{"compound": "BCuLa2Pt6", "space_group": "R-3m, no. 166", "method": "r2SCAN meta-GGA", "plasma frequency [eV]": 3.26, "Fermi velocity vF (rms) [×10⁵ m/s]": 4.83, "λ × ρ0 [×10⁻¹⁶ Ω m²]": 23.1, "lowest free-carrier plasma energy [eV]": 2.48, "largest principal plasma frequency [eV]": 3.59, "resistivity × MFP along the best axis [×10⁻¹⁶ Ω m²]": 19.3}
{"compound": "C5H6AuCl2N11", "space_group": "P-1", "method": "r2SCAN+rVV10", "ΔEf [eV atom⁻¹]": 0.2}
{"compound": "LaMgRh2Si2", "space_group": "P-3m1, no. 164", "method": "r2SCAN meta-GGA", "wavelength at the reflectance minimum [nm]": 660, "minimum reflectance of the dip [%]": 42}
{"compound": "CeVOTe2", "space_group": "C2/m", "method": "r2SCAN meta-GGA", "remark": "metallic, and in good metals electrons carry most of the heat", "Pugh ratio (K/G)": 1.88, "compressional wave velocity [km/s]": 4.01, "vt [km/s]": 2.24, "Debye-averaged speed of sound [km/s]": 2.49, "Debye temperature (ΘD) [K]": 262, "minimum phonon thermal conductivity [W m-1 K-1]": 0.59}